Simulation summary

1. MgZnGe2As4 in C2, monoclinic: a photodiode's simulation (drift-diffusion, with HSE06's gap and AMSET on r2SCAN's bands) photodiode 3 dB bandwidth 34.07 GHz, product of 3 dB bandwidth and QE 34.07 GHz, J_sat 3828.4 A/cm², quantum efficiency η at λ = 670 nm 100 %
2. Hf3O3N2 in Cmcm, wavelength: 248, thickness: 2000, diameter: 50, bias: 3, gap: HSE06, bands: semilocal: a photodiode's simulation (drift-diffusion, with HSE06's gap and AMSET on r2SCAN's bands) photodiode 3 dB bandwidth 2.86 GHz, quantum efficiency η at λ = 248 nm 100 %, product of 3 dB bandwidth and QE 2.86 GHz, J_sat 321.3 A/cm²
3. Ca3PbSe4 in Pm-3m, cubic, wavelength: 980, thickness: 1000, diameter: 20, bias: 1, gap: HSE06, bands: hse06: a photodiode's simulation (drift-diffusion, with HSE06's gap and carriers and r2SCAN+rVV10's spectrum) photodiode 3 dB bandwidth 22.88 GHz, quantum efficiency η at λ = 980 nm 100 %, product of 3 dB bandwidth and QE 22.87 GHz, J_sat 1282.7 A/cm²
4. GeSiH3 in C2/m, monoclinic, wavelength: 355, thickness: 2000, diameter: 50, bias: 3, gap: HSE06, bands: semilocal: a photodiode's simulation (drift-diffusion, with HSE06's gap and AMSET on r2SCAN's bands) photodiode 3 dB bandwidth 10.55 GHz, quantum efficiency η at λ = 355 nm 100 %, product of 3 dB bandwidth and QE 10.55 GHz, J_sat 389.9 A/cm²